Relaxed structures from a DFT study of Cl on Te's site at the Zn core of the 30° Shockley partial in ZnTe (F-43m)

They can include metastable forms and reference structures, such as a clean host or a free molecule. Learned potentials proposed many of the starting structures, and made any amorphous part.

The defect in the dipole's cell (ClTe287Zn288, charge +1), relaxed in r2SCAN:
576
Lattice="23.1802 -21.2111 1.0321 21.8721 21.2111 -1.1864 0 0 17.2967" pbc="T T T"
Te 11.875 10.107 -0.56
Zn 29.386 11.081 -0.53
Te 29.392 13.697 -0.493
Te 16.927 6.585 -0.384
Zn 26.91 7.545 -0.414
Te 19.407 10.126 -0.379
Te 26.905 10.171 -0.427
Zn 14.381 10.981 -0.449
Zn 21.901 11.021 -0.374
Te 14.411 13.656 -0.444
Te 21.918 13.668 -0.354
Zn 16.925 14.525 -0.368
Zn 24.416 14.571 -0.385
Zn 24.511 3.986 -0.259
Te 24.448 6.624 -0.342
Zn 19.417 7.473 -0.345
Te 24.457 17.211 -0.315
Zn 19.504 18.088 -0.27
Te 22.052 3.08 -0.232
Zn 22.235 0.439 -0.061
Zn 29.677 0.5 -0.062
Te 19.775 -0.453 -0.043
Te 27.254 -0.45 -0.041
Zn 14.736 0.342 0.003
Te 24.95 -3.973 0.129
Zn 19.904 -3.095 0.111
Te 17.432 -3.982 0.17
Zn 27.44 -3.107 0.159
Te 15.012 -7.512 0.348
Te 30.057 -7.491 0.293
Te 32.576 -3.906 0.283
Zn 32.564 -6.617 0.382
Zn 12.475 -3.078 0.351
Zn 10.017 -6.622 0.584
Te 10.002 -4.022 0.638
Zn 35.106 -3.141 0.639
Te 40.162 -4.023 0.737
Zn 5.09 -3.088 0.806
Te 42.814 -0.462 0.894
Te 5.176 -0.442 0.927
Te 35.364 -0.406 0.921
Zn 40.361 0.452 0.946
Zn 2.732 0.458 1.025
Te 40.541 3.096 1.167
Zn 35.793 4.107 1.24
Cl 33.29 3.143 1.327
Zn 5.518 3.97 1.275
Te 35.639 6.684 1.387
Zn 33.192 0.805 1.452
Zn 8.107 7.458 1.486
Te 10.688 2.97 1.566
Zn 30.616 7.603 1.596
Te 30.651 10.209 1.619
Zn 13.171 3.894 1.723
Te 13.151 6.569 1.677
Te 15.646 10.117 1.724
Zn 25.645 11.051 1.743
Zn 28.152 14.589 1.684
Zn 28.199 4.057 1.821
Te 20.697 6.607 1.827
Te 28.173 6.669 1.756
Zn 15.649 7.45 1.763
Zn 23.176 7.505 1.817
Te 23.16 10.146 1.787
Zn 18.148 10.997 1.779
Te 18.172 13.655 1.795
Te 25.658 13.685 1.766
Zn 20.676 14.547 1.813
Te 18.286 3.07 1.885
Te 25.781 3.088 1.915
Zn 20.761 3.96 1.911
Te 20.726 17.198 1.883
Zn 23.236 18.107 1.861
Zn 11.171 0.299 1.98
Te 23.511 -0.453 2.117
Te 31.021 -0.346 2.137
Zn 18.501 0.429 2.104
Zn 25.967 0.449 2.094
Te 16.055 -0.472 2.171
Te 26.151 -18.104 2.278
Zn 21.188 -17.207 2.302
Te 21.179 -3.98 2.282
Te 28.762 -3.937 2.349
Zn 16.171 -3.105 2.337
Zn 23.659 -3.1 2.272
Te 21.251 -14.563 2.381
Te 28.753 -14.579 2.404
Zn 23.765 -13.677 2.368
Te 23.781 -11.025 2.395
Zn 26.29 -10.151 2.418
Zn 18.782 -10.143 2.426
Te 18.752 -7.507 2.408
Te 26.284 -7.487 2.386
Zn 21.242 -6.624 2.364
Zn 28.789 -6.624 2.441
Zn 31.271 -3.086 2.401
Zn 16.301 -13.658 2.462
Te 31.301 -11.072 2.511
Te 16.281 -11.034 2.503
Zn 13.76 -6.641 2.525
Te 13.719 -4.029 2.48
Zn 33.808 -10.203 2.616
Te 33.822 -7.511 2.564
Zn 11.281 -10.135 2.67
Te 11.269 -7.524 2.718
Zn 36.34 -6.673 2.739
Te 36.386 -3.987 2.801
Zn 8.807 -3.098 2.844
Te 6.304 -3.997 2.944
Zn 38.93 -3.136 2.901
Te 8.86 -0.476 3.081
Te 39.086 -0.467 3.092
Zn 6.438 0.478 3.082
Zn 36.664 0.49 3.13
Zn 44.069 0.453 3.071
Te 1.471 -0.45 3.171
Zn 39.32 4.017 3.326
Te 6.775 3.106 3.442
Te 36.772 3.119 3.427
Zn 9.367 3.914 3.641
Zn 34.458 7.59 3.6
Te 9.352 6.586 3.673
Te 31.926 6.78 3.748
Zn 11.872 7.43 3.821
Te 11.879 10.117 3.767
Zn 29.383 11.082 3.798
Te 29.391 13.699 3.832
Te 14.509 3.047 3.942
Te 16.931 6.593 3.943
Zn 26.907 7.545 3.933
Te 19.409 10.129 3.946
Te 26.904 10.17 3.899
Zn 14.384 10.988 3.875
Te 14.41 13.663 3.877
Zn 24.417 14.572 3.939
Te 29.402 3.104 4.019
Zn 16.992 3.937 4.029
Te 24.446 6.623 3.984
Zn 19.422 7.477 3.983
Zn 21.902 11.022 3.952
Te 21.919 13.668 3.97
Zn 16.925 14.528 3.957
Te 24.457 17.212 4.006
Te 22.047 3.079 4.089
Zn 24.506 3.986 4.068
Zn 19.502 18.089 4.055
Zn 31.619 4.313 4.24
Te 12.356 -0.499 4.309
Te 19.781 -0.456 4.278
Te 27.243 -0.455 4.28
Zn 14.789 0.421 4.322
Zn 22.238 0.439 4.263
Zn 29.67 0.484 4.308
Zn 24.925 -17.215 4.446
Zn 19.909 -3.098 4.436
Te 22.398 -18.11 4.453
Te 24.996 -14.563 4.527
Zn 20.022 -13.671 4.549
Te 22.505 -7.502 4.53
Zn 25.001 -6.632 4.536
Te 17.441 -3.991 4.498
Te 24.944 -3.976 4.45
Zn 27.433 -3.113 4.485
Te 17.508 -14.563 4.611
Zn 27.52 -13.699 4.568
Te 20.024 -11.031 4.583
Te 27.539 -11.034 4.586
Zn 22.527 -10.149 4.555
Te 30.059 -7.503 4.618
Zn 17.498 -6.623 4.574
Te 32.584 -3.914 4.611
Zn 12.457 -3.105 4.632
Zn 30.057 -10.188 4.666
Zn 15.045 -10.141 4.68
Te 15.016 -7.523 4.676
Zn 32.563 -6.623 4.702
Te 12.539 -11.012 4.813
Zn 10.021 -6.639 4.904
Te 10.004 -4.032 4.976
Zn 35.124 -3.158 4.973
Te 40.16 -4.02 5.06
Zn 5.091 -3.09 5.125
Te 42.809 -0.462 5.22
Te 5.183 -0.444 5.234
Te 35.362 -0.46 5.264
Zn 40.355 0.45 5.275
Zn 2.737 0.458 5.34
Zn 10.045 0.299 5.405
Te 40.518 3.097 5.472
Zn 5.532 3.964 5.615
Zn 35.705 4.13 5.647
Te 35.683 6.722 5.736
Te 10.586 2.962 5.809
Zn 8.115 7.438 5.844
Zn 33.158 0.691 5.855
Te 30.649 10.223 5.949
Te 33.208 3.26 5.961
Te 13.126 6.516 6.003
Zn 30.636 7.62 5.961
Te 15.637 10.1 6.047
Zn 28.143 14.583 6.012
Zn 13.135 3.811 6.057
Te 28.186 6.659 6.085
Zn 15.624 7.426 6.089
Zn 23.178 7.502 6.147
Te 23.16 10.143 6.113
Zn 18.139 10.988 6.104
Zn 25.644 11.047 6.071
Te 18.169 13.649 6.118
Te 25.652 13.679 6.091
Zn 20.674 14.544 6.138
Te 18.294 3.07 6.215
Zn 20.767 3.96 6.24
Zn 28.172 4.035 6.203
Te 20.699 6.606 6.153
Te 20.728 17.196 6.206
Zn 23.239 18.106 6.185
Te 25.754 3.083 6.252
Te 23.507 -0.455 6.443
Zn 18.506 0.427 6.42
Zn 25.964 0.445 6.428
Te 16.06 -0.466 6.486
Te 30.965 -0.453 6.472
Te 26.159 -18.105 6.6
Zn 21.169 -17.21 6.616
Te 21.18 -3.978 6.608
Zn 16.159 -3.103 6.647
Zn 23.66 -3.101 6.598
Te 21.243 -14.567 6.702
Te 28.757 -14.584 6.735
Zn 23.757 -13.682 6.69
Te 23.773 -11.031 6.717
Zn 26.281 -10.162 6.741
Te 18.756 -7.5 6.736
Te 26.269 -7.503 6.708
Zn 21.245 -6.621 6.689
Te 28.732 -3.977 6.672
Zn 31.238 -3.146 6.727
Zn 16.325 -13.634 6.796
Te 31.301 -11.085 6.845
Te 16.294 -11.015 6.832
Zn 18.791 -10.133 6.753
Zn 13.757 -6.624 6.839
Zn 28.773 -6.65 6.762
Te 13.704 -4.011 6.796
Zn 33.803 -10.203 6.942
Te 33.82 -7.513 6.889
Zn 11.282 -10.129 7
Te 11.27 -7.518 7.045
Zn 36.34 -6.684 7.069
Te 36.393 -4.006 7.136
Zn 8.767 -3.062 7.147
Zn 38.931 -3.138 7.228
Te 6.286 -4.009 7.268
Te 39.088 -0.471 7.42
Zn 6.476 0.389 7.404
Zn 36.667 0.501 7.448
Zn 44.076 0.452 7.392
Te 8.87 -0.511 7.541
Te 1.481 -0.45 7.492
Zn 39.358 4.02 7.665
Te 6.759 3.052 7.778
Te 36.845 3.126 7.77
Zn 34.423 7.599 7.92
Zn 9.352 3.78 7.985
Te 9.359 6.503 8.014
Te 31.924 6.735 8.085
Zn 11.859 7.417 8.138
Te 11.874 10.105 8.087
Zn 29.384 11.084 8.132
Zn 31.877 4.135 8.151
Te 26.905 10.168 8.225
Zn 14.38 10.977 8.198
Te 14.411 13.65 8.203
Te 29.392 13.7 8.157
Te 14.494 3.008 8.27
Te 29.485 3.124 8.335
Zn 16.968 3.925 8.346
Te 16.927 6.585 8.265
Te 24.45 6.623 8.311
Zn 19.419 7.472 8.306
Zn 26.917 7.54 8.257
Te 19.408 10.125 8.27
Zn 21.902 11.02 8.277
Te 21.918 13.666 8.295
Zn 16.924 14.525 8.28
Zn 24.417 14.57 8.265
Te 24.457 17.21 8.333
Te 22.044 3.078 8.422
Zn 24.501 3.985 8.408
Zn 19.504 18.087 8.378
Te 12.34 -0.55 8.503
Te 19.773 -0.454 8.604
Te 27.24 -0.458 8.608
Zn 22.233 0.438 8.589
Zn 29.661 0.505 8.609
Zn 14.737 0.342 8.651
Te 22.391 -18.11 8.766
Zn 24.919 -17.218 8.762
Te 24.991 -14.565 8.847
Te 17.431 -3.981 8.818
Te 24.941 -3.979 8.776
Zn 19.903 -3.095 8.759
Zn 27.43 -3.115 8.81
Te 17.525 -14.559 8.941
Zn 20.031 -13.668 8.877
Zn 27.512 -13.697 8.888
Te 20.03 -11.028 8.908
Te 27.535 -11.034 8.909
Zn 22.53 -10.149 8.881
Te 22.506 -7.502 8.855
Te 30.055 -7.502 8.941
Zn 17.494 -6.614 8.899
Zn 25.001 -6.633 8.862
Te 32.58 -3.925 8.936
Zn 30.051 -10.18 8.986
Zn 15.043 -10.13 9.005
Te 15.011 -7.51 8.996
Zn 32.563 -6.627 9.029
Zn 12.476 -3.077 8.999
Te 12.541 -11.002 9.141
Zn 10.018 -6.622 9.233
Te 10.003 -4.021 9.286
Zn 35.12 -3.152 9.292
Te 40.163 -4.024 9.384
Zn 5.09 -3.089 9.456
Te 42.817 -0.464 9.542
Te 35.356 -0.455 9.579
Te 5.177 -0.443 9.575
Zn 40.364 0.45 9.595
Zn 2.733 0.457 9.671
Te 40.552 3.094 9.807
Zn 5.515 3.968 9.922
Zn 35.694 4.111 9.96
Te 35.68 6.715 10.046
Zn 8.105 7.455 10.134
Zn 33.171 0.726 10.194
Te 10.688 2.97 10.215
Te 33.19 3.287 10.266
Te 13.15 6.569 10.326
Zn 30.649 7.596 10.269
Te 30.653 10.208 10.272
Zn 28.154 14.587 10.338
Zn 13.17 3.894 10.372
Te 28.193 6.654 10.407
Zn 15.648 7.45 10.412
Te 15.645 10.116 10.373
Te 23.162 10.144 10.438
Zn 18.146 10.997 10.427
Zn 25.649 11.049 10.396
Te 18.171 13.654 10.443
Te 25.659 13.683 10.416
Te 18.288 3.071 10.537
Zn 28.22 4.029 10.494
Te 20.7 6.607 10.479
Zn 23.181 7.503 10.472
Zn 20.675 14.546 10.461
Te 20.727 17.197 10.53
Zn 23.236 18.106 10.509
Zn 11.171 0.299 10.628
Te 25.785 3.087 10.572
Zn 20.764 3.96 10.569
Zn 25.963 0.449 10.749
Te 16.056 -0.471 10.82
Te 23.508 -0.453 10.766
Te 30.974 -0.443 10.783
Zn 18.502 0.43 10.753
Te 26.148 -18.105 10.922
Zn 21.192 -17.209 10.945
Te 21.178 -3.977 10.93
Zn 23.657 -3.099 10.921
Te 21.254 -14.565 11.029
Zn 23.765 -13.681 11.016
Te 23.778 -11.03 11.043
Te 26.271 -7.502 11.034
Zn 21.244 -6.62 11.012
Te 28.734 -3.976 10.996
Zn 16.172 -3.103 10.986
Zn 31.238 -3.13 11.045
Te 28.751 -14.581 11.052
Zn 16.316 -13.635 11.115
Zn 26.284 -10.162 11.067
Zn 18.79 -10.132 11.075
Te 18.756 -7.499 11.057
Zn 28.775 -6.649 11.089
Te 13.72 -4.026 11.129
Te 31.299 -11.077 11.159
Te 16.294 -11.014 11.153
Te 33.821 -7.518 11.213
Zn 13.76 -6.638 11.174
Zn 33.806 -10.208 11.264
Zn 11.279 -10.13 11.323
Te 11.27 -7.519 11.367
Zn 36.34 -6.686 11.391
Te 36.394 -4.007 11.454
Zn 8.808 -3.098 11.492
Zn 38.931 -3.139 11.549
Te 6.305 -3.998 11.594
Te 8.86 -0.476 11.73
Te 39.093 -0.471 11.74
Zn 6.438 0.478 11.731
Zn 44.073 0.453 11.717
Te 1.475 -0.45 11.819
Zn 36.67 0.501 11.754
Zn 39.368 4.022 11.984
Te 6.773 3.107 12.089
Te 36.859 3.124 12.084
Zn 34.428 7.598 12.224
Zn 9.365 3.914 12.289
Te 9.351 6.585 12.322
Zn 31.881 4.139 12.436
Te 31.93 6.736 12.413
Te 11.878 10.117 12.417
Zn 11.871 7.43 12.47
Te 26.91 10.164 12.549
Zn 14.383 10.986 12.527
Zn 29.392 11.072 12.453
Te 14.411 13.66 12.531
Te 29.394 13.692 12.484
Te 14.508 3.047 12.59
Te 16.93 6.594 12.592
Te 24.457 6.622 12.636
Zn 19.421 7.478 12.631
Zn 26.926 7.535 12.573
Te 19.408 10.13 12.594
Zn 21.902 11.023 12.6
Te 21.919 13.669 12.618
Zn 16.926 14.526 12.605
Zn 24.417 14.572 12.587
Te 22.062 3.082 12.745
Te 29.495 3.125 12.66
Zn 16.992 3.938 12.678
Zn 24.527 3.984 12.729
Te 24.457 17.212 12.655
Zn 19.505 18.087 12.703
Te 19.784 -0.453 12.928
Te 27.243 -0.455 12.93
Zn 22.242 0.442 12.913
Zn 29.667 0.504 12.912
Te 12.356 -0.498 12.958
Zn 14.79 0.422 12.97
Te 22.404 -18.11 13.098
Zn 24.929 -17.216 13.094
Te 17.442 -3.987 13.147
Te 24.941 -3.976 13.099
Zn 19.911 -3.094 13.085
Zn 27.429 -3.11 13.129
Te 24.998 -14.564 13.176
Zn 20.032 -13.666 13.199
Zn 27.521 -13.701 13.217
Te 20.03 -11.026 13.231
Te 27.539 -11.037 13.235
Zn 22.531 -10.147 13.204
Te 22.505 -7.5 13.179
Zn 17.499 -6.618 13.223
Zn 25 -6.631 13.185
Te 17.527 -14.556 13.259
Zn 30.057 -10.192 13.315
Zn 15.045 -10.136 13.328
Te 15.018 -7.517 13.325
Te 30.057 -7.509 13.266
Te 32.58 -3.924 13.255
Zn 12.458 -3.104 13.281
Zn 32.562 -6.626 13.351
Te 12.542 -11.003 13.463
Zn 10.021 -6.638 13.553
Te 10.004 -4.031 13.625
Zn 35.122 -3.162 13.612
Te 40.164 -4.024 13.708
Zn 5.091 -3.089 13.773
Te 35.363 -0.462 13.89
Te 42.819 -0.464 13.868
Te 5.184 -0.443 13.883
Zn 40.366 0.448 13.915
Zn 2.739 0.459 13.989
Zn 10.044 0.299 14.054
Te 40.556 3.093 14.129
Zn 5.533 3.965 14.264
Zn 35.711 4.119 14.254
Te 35.686 6.718 14.359
Zn 33.175 0.704 14.507
Te 10.585 2.962 14.457
Zn 8.116 7.44 14.494
Te 33.213 3.268 14.564
Zn 30.661 7.582 14.596
Te 30.659 10.197 14.602
Zn 13.133 3.811 14.705
Te 13.125 6.516 14.652
Te 28.201 6.654 14.735
Zn 15.623 7.426 14.738
Te 15.637 10.1 14.697
Zn 25.645 11.047 14.714
Te 25.652 13.679 14.738
Zn 28.144 14.582 14.659
Zn 28.253 4.029 14.826
Te 20.7 6.608 14.8
Zn 23.179 7.504 14.789
Te 23.16 10.144 14.76
Zn 18.139 10.989 14.753
Te 18.169 13.649 14.768
Zn 20.674 14.545 14.786
Zn 23.24 18.107 14.833
Te 18.295 3.071 14.863
Te 25.812 3.092 14.905
Zn 20.769 3.961 14.886
Te 20.729 17.196 14.856
Te 16.061 -0.465 15.136
Te 23.515 -0.449 15.093
Te 30.971 -0.444 15.101
Zn 18.507 0.428 15.069
Zn 25.972 0.452 15.071
Zn 23.664 -3.096 15.247
Te 26.16 -18.104 15.25
Zn 21.195 -17.207 15.27
Zn 23.763 -13.679 15.34
Zn 21.247 -6.617 15.338
Te 21.184 -3.974 15.258
Te 28.733 -3.973 15.316
Zn 16.159 -3.102 15.296
Te 21.252 -14.564 15.353
Te 28.758 -14.583 15.385
Zn 16.324 -13.634 15.433
Te 23.777 -11.028 15.366
Zn 26.284 -10.159 15.389
Zn 18.794 -10.131 15.399
Te 18.759 -7.497 15.384
Te 26.272 -7.499 15.357
Zn 28.775 -6.645 15.407
Te 13.705 -4.011 15.445
Zn 31.236 -3.13 15.361
Te 31.302 -11.083 15.496
Te 16.297 -11.015 15.477
Te 33.82 -7.509 15.54
Zn 13.758 -6.623 15.487
Zn 33.804 -10.199 15.592
Zn 11.281 -10.127 15.642
Te 11.27 -7.516 15.695
Zn 36.339 -6.677 15.719
Te 36.39 -3.993 15.785
Zn 8.767 -3.062 15.796
Te 6.286 -4.009 15.916
Zn 38.934 -3.143 15.873
Zn 44.078 0.452 16.042
Te 39.1 -0.475 16.063
Te 1.483 -0.449 16.142
Zn 6.477 0.39 16.053
Zn 36.68 0.483 16.055
Te 8.87 -0.51 16.19
Zn 39.386 4.025 16.305
Te 6.76 3.054 16.427
Te 36.868 3.11 16.374
Zn 34.442 7.605 16.528
Zn 9.352 3.781 16.634
Zn 31.895 4.14 16.672
Te 9.361 6.505 16.663
Te 31.95 6.719 16.76
Zn 11.859 7.418 16.787
Te 14.493 3.008 16.917
Te 29.544 3.125 17.018
Zn 16.966 3.925 16.992
Te 12.34 -0.551 17.151
Te 22.4 -18.109 17.426
Zn 24.926 -17.215 17.416
Te 24.995 -14.562 17.498
Zn 20.032 -13.666 17.525
Zn 27.515 -13.693 17.538
Zn 22.532 -10.146 17.529
Te 22.51 -7.498 17.504
Zn 17.495 -6.614 17.547
Zn 25.005 -6.628 17.51
Te 17.522 -14.557 17.585
Te 20.03 -11.027 17.556
Te 27.538 -11.029 17.558
Zn 30.053 -10.172 17.635
Zn 15.046 -10.131 17.648
Te 12.543 -11.002 17.785
